First-principles data

r2SCAN meta-GGA gives CoCuIn₃ [P3m1, #156] (biaxially strained by +1% in the (11-20) plane) a volume of 18 Å³ per atom.